Calculated properties

According to HSEsol, Sn5Pb4Si (Cm) has a calculated bandgap energy of 0.00 eV.
According to r2SCAN+rVV10, Ti3In intermetallic (No. 63) (remark: doubtful: the average over energy may be far from the value at the Fermi level itself, and can even change the other way) has a density of electronic states g(E) within roughly 0.2 eV on either side of the Fermi level of 0.856 states/eV per atom.
At the rev-vdW-DF2 level, ordered W0.5Mo0.5S0.5SeTe0.5 (No. 156) shows a heat of formation of -0.54 eV/atom.
According to PBEsol+D3(BJ), Cu2CdSiTe4 (Ama2) (+4.5% shear strain between [100] and [010]) has a conduction-band effective mass of 0.08 m₀.
According to r2SCAN+D3(BJ), aluminum selenide (AlSe2) (No. 1) has a heat of formation of -0.73 eV/atom.
At the r²SCAN level, rock-salt yttrium monoselenide (under uniaxial strain of -0.8% in the [001] direction) shows a theoretical density of 5.870 g cm⁻³, an average nearest-neighbor distance ⟨d_NN⟩ of 2.857 Å, a smallest first-neighbour distance of yttrium of 2.857 Å, a distance from Y to its farthest first-shell neighbor of 2.883 Å and an average transverse strain of 0.096 %.
According to r²SCAN, zirconium chromium arsenide (Zr6CrAs2) (No. 189) (at a pressure of 10 GPa) has a mean atomic volume of 18.3 Å³ per atom.
At the PET-OMAD-S (machine-learned potential) level, Rb2SiAsP (No. 46) shows a modulus of rigidity (Hill average) of 11.19 GPa, a Young's modulus (Voigt–Reuss–Hill average) of 28.44 GPa, a VRH Poisson's ratio of 0.271, a polycrystalline longitudinal sound velocity of 3.269 km s⁻¹, a transverse sound velocity v_t of the polycrystalline aggregate of 1.832 km s⁻¹ and an elastic-constant Debye temperature T_D of 194.5 K.